formula, symmetry, case, functional, result
mu-Nb6Fe7, R-3m, -, PBEsol+DMFT, max. long-lived d moment (PM state) 0.932 μ_B; largest instantaneous d-shell magnetic moment 2.036 μ_B; quasiparticle mass renormalization 1.944
CoLaGe3, #107, -, PBEsol+DMFT, max. long-lived d moment (PM state) 0.070 μ_B; largest instantaneous d-shell magnetic moment 1.360 μ_B; quasiparticle mass renormalization 1.129
NbW3Se8, #187, -, PBEsol+DMFT, max. long-lived d moment (PM state) 0.228 μ_B; largest instantaneous d-shell magnetic moment 1.709 μ_B; quasiparticle mass renormalization 1.123
beta-MnO2, -, -, PBEsol+DMFT, max. long-lived d moment (PM state) 2.878 μ_B; largest instantaneous d-shell magnetic moment 3.087 μ_B
Fe5Pt6Ni, Cmmm, -, PBEsol+DMFT, max. long-lived d moment (PM state) 2.772 μ_B; largest instantaneous d-shell magnetic moment 2.943 μ_B
MnAu3NaTe4, #215, at the lattice parameters of NaAu3TiTe4, PBEsol+DMFT, max. long-lived d moment (PM state) 3.851 μ_B; largest instantaneous d-shell magnetic moment 3.962 μ_B
Ti3Ni2O8, #12, -, PBEsol+DMFT, max. long-lived d moment (PM state) 1.863 μ_B; largest instantaneous d-shell magnetic moment 1.905 μ_B
HfNi, #166, -, PBEsol+DMFT, max. long-lived d moment (PM state) 0.026 μ_B; largest instantaneous d-shell magnetic moment 1.036 μ_B; quasiparticle mass renormalization 1.076
Fe3MnN4, #38, -, PBEsol+DMFT, max. long-lived d moment (PM state) 0.904 μ_B; largest instantaneous d-shell magnetic moment 2.143 μ_B; quasiparticle mass renormalization 1.707
Ni3Rh2, #139, -, PBEsol+DMFT, max. long-lived d moment (PM state) 0.265 μ_B; largest instantaneous d-shell magnetic moment 1.262 μ_B; quasiparticle mass renormalization 1.671
Mo2VTiO6, #146, [0001] axis strained uniaxially by -1%, PBEsol+DMFT, max. long-lived d moment (PM state) 1.534 μ_B; largest instantaneous d-shell magnetic moment 2.126 μ_B
Cu3Co5, #166, -, PBEsol+DMFT, max. long-lived d moment (PM state) 1.044 μ_B; largest instantaneous d-shell magnetic moment 1.651 μ_B; quasiparticle mass renormalization 2.591